[vdW-DF2] CuCrS2 (R3m, #160), (11-20) slab, film 5.2 angstroms in thickness (remark: doubtful: it includes the strain energy of another functional's geometry): γ_surf = 0.7 J m⁻²